hexagonal SbPbS2 (P6_3/mmc) by PET-OMAD-S (machine-learned potential) → atomic volume 26 Å³ per atom